Computed values

LiGeAs (R-3m)
functional: BEEF-vdW
V/N: 20.1 Å3/atom